Calculated properties

formula & case & theory & remark & ¹⁷O quadrupole coupling constant (C_Q) [MHz] \\
\hline
a-InGaZnO$_4$ (cooling rate 270 K/ps) & O atom (bonded to 1 In and 2 Zn; 2.70 Å from the defect) at an O vacancy (charge 0; the missing O was bonded to 1 In, 1 Ga and 1 Zn; nearest metals Zn at 1.3 Å, Ga at 2.0 Å, In at 2.4 Å, Ga at 3.2 Å and Ga at 3.5 Å) & HSE06 on r2SCAN geometries & such values missed their lab check; a learned potential made the glass & 4.57 \\